Calculated properties

compound	symmetry	case	functional	remark	result
(-111)-oriented monoclinic HfO2 after surface hydroxylation (2.3 × 10¹⁴ terminal and 2.3 × 10¹⁴ bridging OH groups/cm²)	-	C atom (bonded to H, O and 2 C) of intact adsorbed iPrOH, coverage 0.76 per nm²	r2SCAN ΔSCF on r2SCAN+rVV10 geometries	not checked against measurements	core-level C 1s binding-energy shift (relative to C bonded to H, O and 2 C in gaseous iPrOH) -0.58 eV; initial-state part of the C 1s shift (relative to C bonded to H, O and 2 C in gaseous iPrOH) 0.70 eV; final-state (screening) part of the C 1s shift (relative to C bonded to H, O and 2 C in gaseous iPrOH) -1.28 eV
hydroxyl-covered wurtzite-type ZnO(0001) bearing 5.6 bridge-bonded OH groups per square nanometer	-	C atom (in C2H6Al; bonded to 3 H and Al; C-Al 2.00 Å) of reacted AlMe2Cl (split into C2H6Al (on O) and Cl (on Zn)), coverage 0.92 per nm²	HSE06 ΔSCF on r2SCAN+rVV10 geometries	not checked against measurements; the slab has an unscreened polarization field; other products may be lower	shift in C 1s binding energy from that of C bonded to 3 H and Al in gas-phase dimethylaluminum chloride (DMAC) -3.31 eV
am-SiO2 with a surface concentration of 4.1 Si-CH3 moieties per nm²	-	C atom (in C4H8O; bonded to 2 H and 2 C; one of 2 alike) of reacted butanal (turned into C5H11O (with CH3 from the slab, on Si)), coverage 0.69 per nm²	r2SCAN ΔSCF on r2SCAN+rVV10 geometries	not checked against measurements; one small patch, and a learned potential made the glass; other products may be lower	core-level C 1s binding-energy shift (relative to C bonded to 2 H and 2 C in gaseous butanal, 1.50 and 1.52 Å from its heavy neighbours) -1.74 eV; initial-state part of the C 1s shift (relative to C bonded to 2 H and 2 C in gaseous butanal, 1.50 and 1.52 Å from its heavy neighbours) -0.86 eV; final-state (screening) part of the C 1s shift (relative to C bonded to 2 H and 2 C in gaseous butanal, 1.50 and 1.52 Å from its heavy neighbours) -0.88 eV
Ru(0001) with 1 ML of H in fcc sites	-	C atom (in C2H3; bonded to H and C, and to 3 Ru of the surface) of reacted C2H2 (turned into C2H3 (with H from the slab, on Ru)), coverage 0.99 per nm²	RPBE ΔSCF on r2SCAN+rVV10 geometries	not checked against measurements; other products may be lower	ΔE_B(C 1s) relative to C2H2(g) (C bound to H and C) after adding Φ of the adsorbate-free surface -2.49 eV
bare (111)-oriented iridium surface	-	C atom (bonded to 3 H and C; C-C 1.52 Å) of intact adsorbed Ru(EtCp)2, coverage 0.98 per nm²	PBEsol ΔSCF on r2SCAN+rVV10 geometries	not checked against measurements; partly dissociated, with a bond stretched by over 18%; at best metastable, as a reacted form is lower; the hole is probably overscreened in this small cell	core-level C 1s binding-energy shift (relative to C bonded to 3 H and C in gaseous Ru(EtCp)2, after adding the adsorbate-free surface's work function) -0.08 eV
pristine RuAl (110) facet	-	C atom (bonded to 3 H and Si; one of 2 alike) of intact adsorbed SiMe2(NMe2)2, coverage 1.00 per nm²	r2SCAN ΔSCF on r2SCAN+rVV10 geometries	not checked against measurements; the hole is probably overscreened in this small cell	vacuum-referenced C 1s binding-energy shift (work function of the adsorbate-free surface added) vs. gas-phase SiMe2(NMe2)2 (C bonded to 3 H and Si) -0.30 eV; final-state (screening) part of the C 1s shift (relative to C bonded to 3 H and Si in gaseous SiMe2(NMe2)2, after adding the adsorbate-free surface's work function) -2.07 eV
bare C54-TiSi2(001)	-	C atom (in C4F5; bonded to 2 F and 2 C; one of 2 alike) of reacted octafluorocyclobutane (split into F (on Ti), C4F5 (on Ti) and 2 × F (on Si and Ti)), coverage 0.64 per nm²	RPBE ΔSCF on r2SCAN+rVV10 geometries	not checked against measurements; the thin slab distorts; the surface is metastable, as it has a lower form; other products may be lower	core-level C 1s binding-energy shift (relative to C bonded to 2 F and 2 C in gaseous C4F8, after adding the adsorbate-free surface's work function) -4.23 eV
SiO2/4H-SiC (polar faces)	-	added C atom (bonded to 4 Si at 1.80 to 1.93 Å; 5.9 Å into the 4H-SiC from the interface at the C face (000-1) of 4H-SiC) at interstitial C (charge -2; 5.9 Å into the 4H-SiC from the interface at the C face (000-1) of 4H-SiC) in a stack	PBEsol ΔSCF on HSE06 geometries	atoms' shifts narrowly missed their lab check; one small model of the interface; includes a wider rearrangement of the stack; atoms move off their sites	C 1s XPS peak shift toward higher binding energy relative to the mean line inside defect-free 4H-SiC -1.38 eV; C 1s initial-state shift with respect to the average binding energy in the interior of the 4H-SiC without the defect -1.32 eV; final-state contribution to the C 1s core-level shift relative to the mean line inside defect-free 4H-SiC -0.06 eV
bare (110)-oriented molybdenum surface	-	C atom (in C4F4; bonded to C and F, and to 3 Mo of the surface) of reacted hexafluorobutadiene (split into C4F4 (on Mo) and 2 × F (on Mo)), coverage 0.89 per nm²	PBEsol ΔSCF on r2SCAN+rVV10 geometries	not checked against measurements; other products may be lower	C 1s core-level shift relative to C bonded to 2 F and one C in gas-phase C4F6 after adding the work function of the adsorbate-free surface -5.76 eV
Si(100)-(2×1):F with F–Si–Si–F dimers	-	C atom (in C2H6Ga; bonded to 3 H and Ga; one of 2 alike) of reacted GaMe3 (split into C2H6Ga (on Si) and CH3 (on Si)), coverage 0.85 per nm²	HSE06 ΔSCF on r2SCAN+rVV10 geometries	not checked against measurements; other products may be lower	ΔE_B(C 1s) relative to gas-phase TMGa (C bound to 3 H and Ga) -0.25 eV
amorphous Al2O3 surface at a coverage of 7.2 OH per nm²	-	C atom (in CH3; bonded to 3 H, and to Al of the surface) of reacted InMe3 (split into C2H6In (on O) and CH3 (on Al)), coverage 0.90 per nm²	HSE06 ΔSCF on r2SCAN+rVV10 geometries	not checked against measurements; one small patch, and a learned potential made the glass; the surface is metastable, as it has a lower form; other products may be lower	ΔBE(C 1s) vs. C bonded to 3 H and In in InMe3(g) -1.48 eV
β-Si3N4(0001) (6.0 NH2/nm², 6.0 NH/nm²)	-	C atom (in C13H17HfO; bonded to 3 H and C; one of 2 alike) of the adsorbed product of the step N-H* + Hf(MeCp)2Me(OMe) → N-Hf(MeCp)2(OMe)* + CH4, coverage 0.67 per nm²	PBEsol ΔSCF on r2SCAN+rVV10 geometries	not checked against measurements; the product may have lower forms	core-level C 1s binding-energy shift (relative to C bonded to 3 H and C in gaseous Hf(MeCp)2Me(OMe)) -0.75 eV
amorphous InGaZnO4 surface at a coverage of 6.9 OH per nm²	-	C atom (bonded to 3 H and N; one of 8 alike) of intact adsorbed Zr(NMe2)4, coverage 0.86 per nm²	PBEsol ΔSCF on r2SCAN+rVV10 geometries	not checked against measurements; one small patch, and a learned potential made the glass; the surface is metastable, as it has a lower form; at best metastable, as a reacted form is lower	core-level shift (CLS) of C 1s relative to C with 3 H and one N as bonded neighbours in the isolated Zr(NMe2)4 molecule -0.47 eV
Si0.5Ge0.5(100)-(2×1), with one H on each dimer atom	-	C atom (in CH3; bonded to 3 H, and to Si of the surface) of reacted GaMe3 (split into C2H6Ga (on Ge) and CH3 (on Si)), coverage 0.82 per nm²	HSE06 ΔSCF on r2SCAN+rVV10 geometries	not checked against measurements; one random arrangement of the alloy; other products may be lower	ΔE_B(C 1s) relative to gas-phase TMGa (C bound to 3 H and Ga) -0.52 eV
bare bixbyite Y2O3(111)	-	C atom (in C2H3O2; bonded to 3 H and C) of reacted acetic acid (split into C2H3O2 (on Y) and H (on O)), coverage 0.52 per nm²	r2SCAN ΔSCF on r2SCAN+rVV10 geometries	not checked against measurements; other products may be lower	C 1s core-level shift (CLS) from the line of C with bonds to 3 H and to C in gas-phase AcOH -1.05 eV; initial-state contribution to the C 1s core-level shift relative to C bonded to 3 H and C in gas-phase AcOH 0.03 eV; ΔBE_final-state(C 1s) vs. C bonded to 3 H and C in AcOH(g) -1.08 eV
pristine GaN (10-10) facet	-	C atom (in CH3O; bonded to 3 H and O) of reacted MeOH (split into CH3O (on Ga) and H (on N)), coverage 1.01 per nm²	HSE06 ΔSCF on r2SCAN+rVV10 geometries	not checked against measurements; other products may be lower	C 1s core-level shift (CLS) with respect to carbon bonded to 3 H and one O in the free methanol molecule -2.29 eV
4H-SiC	P63mc	P on Si's site next to interstitial O, 4H polytype, charge -1, on the Si site with 4 C at 1.88 to 1.89 Å, atom: C with 3 Si at 1.86 to 1.98 Å, 1 P at 1.88 Å and 1 O at 2.28 Å, 1.9 Å from the defect	r2SCAN ΔSCF	such values missed their lab check	C 1s XPS chemical shift vs. the equivalent site in the defect-free crystal -0.23 eV; C 1s binding energy minus its site-averaged value in the defect-free lattice -0.25 eV; initial-state term of ΔE_B(C 1s) (defective minus perfect crystal, same site) -0.13 eV; final-state term of the C 1s CLS (referenced to the equivalent site in the defect-free bulk) -0.10 eV
hydroxylated (-111) surface of monoclinic ZrO2 with 4.5 bridging OH groups per nm²	-	C atom (in C7H12NOZr; bonded to H, 2 C and Zr; one of 5 alike) of the adsorbed product of the step O-Zr(C5H5)(NMe2)2* + H2O → O-Zr(C5H5)(NMe2)(OH)* + HNMe2 (earlier: ZrCp(NMe2)3 binds at O-H and loses NMe2 as HNMe2), coverage 0.75 per nm²	r2SCAN ΔSCF on r2SCAN+rVV10 geometries	not checked against measurements; the product may have lower forms	core-level C 1s binding-energy shift (relative to C bonded to H, 2 C and Zr in gaseous ZrCp(NMe2)3) -0.38 eV; initial-state part of the C 1s shift (relative to C bonded to H, 2 C and Zr in gaseous ZrCp(NMe2)3) 0.41 eV; final-state (screening) part of the C 1s shift (relative to C bonded to H, 2 C and Zr in gaseous ZrCp(NMe2)3) -0.79 eV
bare NiSi(010), in the setting Pnma, whose b is the shortest axis	-	C atom (in CO; bonded to O, and to Ni of the surface) of reacted Mo(CO)6 (split into C5MoO5 (on Ni and Si) and CO (on Ni)), coverage 0.89 per nm²	r2SCAN ΔSCF on r2SCAN+rVV10 geometries	not checked against measurements; the thin slab distorts; the surface is metastable, as it has a lower form; other products may be lower	chemical shift ΔE_b of the C 1s photoelectron line after adding the work function of the surface without adsorbates, taking C attached to O and Mo in gas-phase Mo hexacarbonyl as zero -2.39 eV; initial-state part of the C 1s shift (relative to C bonded to O and Mo in gaseous hexacarbonylmolybdenum, after adding the adsorbate-free surface's work function) 0.02 eV; final-state (screening) part of the C 1s shift (relative to C bonded to O and Mo in gaseous hexacarbonylmolybdenum, after adding the adsorbate-free surface's work function) -2.41 eV
bare (111)-oriented platinum surface	-	C atom (in C8H10O2Ru; bonded to 2 H, C and Ru; one of 2 alike) of the adsorbed product of the step Ru(dmbd)(CO)3 → Ru(dmbd)(CO)2* + CO* (dmbd = 2,3-dimethylbutadiene), coverage 0.94 per nm²	RPBE ΔSCF on r2SCAN+rVV10 geometries	not checked against measurements; the program warned about the relaxation's electronic state; the product may have lower forms	core-level C 1s binding-energy shift (relative to C bonded to 2 H, C and Ru in gaseous Ru(dmbd)(CO)3, after adding the adsorbate-free surface's work function) -0.87 eV
bare (111)-oriented rhodium surface	-	C atom (in C2H6Al; bonded to 3 H and Al, and to Rh of the surface) of reacted AlHMe2 (split into C2H6Al (on Rh) and H (on Rh)), coverage 1.01 per nm²	r2SCAN ΔSCF on r2SCAN+rVV10 geometries	not checked against measurements; other products may be lower	core-level C 1s binding-energy shift (relative to C bonded to 3 H and Al in gaseous AlHMe2, after adding the adsorbate-free surface's work function) -1.07 eV; initial-state part of the C 1s shift (relative to C bonded to 3 H and Al in gaseous AlHMe2, after adding the adsorbate-free surface's work function) 2.05 eV; final-state (screening) part of the C 1s shift (relative to C bonded to 3 H and Al in gaseous AlHMe2, after adding the adsorbate-free surface's work function) -3.12 eV
clean Si-Co-Si trilayer-terminated CoSi2(111)	-	C atom (in CH3; bonded to 3 H, and to Si of the surface) of reacted ZnMe2 (split into CH3Zn (on Co) and CH3 (on Si)), coverage 0.91 per nm²	PBEsol ΔSCF on r2SCAN+rVV10 geometries	not checked against measurements; other products may be lower	core-level C 1s binding-energy shift (relative to C bonded to 3 H and Zn in gaseous ZnMe2, after adding the adsorbate-free surface's work function) -1.20 eV